Crystal	Symmetry	Case	Method	Remark	Effective mass of electrons [m_0]
As1 Ca8 I4 P2 Sb1	P-1	-	PBE	doubtful	0.49
Mg3 N8 Si4 Zn1	P1	-	BLYP	-	0.33
Zr2SnPtS8	C2/m	sheet, 1 layer	r2SCAN+D3(BJ)	-	0.41
ordered Sb<sub>2</sub>Se<sub>0.25</sub>S<sub>2.75</sub>	Pm	-	PBE+D3(BJ)	-	0.48
S4 Sn1 Zr1	Imma	-	PW91	doubtful: the gap is so narrow that the bands may be inverted	0.21
Al4 Ga1 In1 P6	P3m1	-	PBEsol	-	0.34
InGa2Al3P6	P31m	-	TPSS	-	0.30
MoSSe	Cm	sheet, 1 layer	r2SCAN+D3(BJ)	-	0.50
ordered In<sub>0.5</sub>Al<sub>1.5</sub>O<sub>3</sub>	R3	-	PBEsol	-	0.34
InGa5P3As3	Cm	-	PBEsol	-	0.08
Bi2 Sb2 Se3 Te3	Cm	-	PBE	-	0.15
Cd1 I1 Sb3 Zn1	Cc	-	PBE	-	0.22
Hf2 S8 Ti1 Zr1	C2/m	sheet, 2 layers	LDA	-	0.47
3R-molybdenum disulphide	R3m	sheet, 3 layers	LDA	-	0.73
InGaSSe	R3m	sheet, 1 layer	PBE+D3	-	0.17
Mo3 S2 Se3 Te3 W1	Pm	-	LDA	-	0.72